{"compound": "Ca2PdSn3", "space_group": "Cm", "method": "WC", "density of states within about 0.2 eV of the Fermi energy [states/eV per atom]": 0.443}
{"compound": "Ga₂GeO₄", "space_group": "#40", "system": "(010) in-plane biaxial strain of -2%", "method": "DFT-r2SCAN", "lowest optical phonon frequency at Γ (imaginary shown as negative) [1/cm]": 27.41, "one-third of the trace of the high-frequency dielectric tensor": 3.583, "static refractive index n(0) averaged over directions": 1.893}
{"compound": "MgS₂Zn", "space_group": "#122", "system": "+2% [110] uniaxial strain", "method": "DFT-HSE06", "lowest optical phonon frequency at Γ (imaginary shown as negative) [1/cm]": 104.9}
{"compound": "TiW", "space_group": "I4/mmm", "method": "HISS", "density of states within about 0.2 eV of the Fermi energy [states/eV per atom]": 0.992}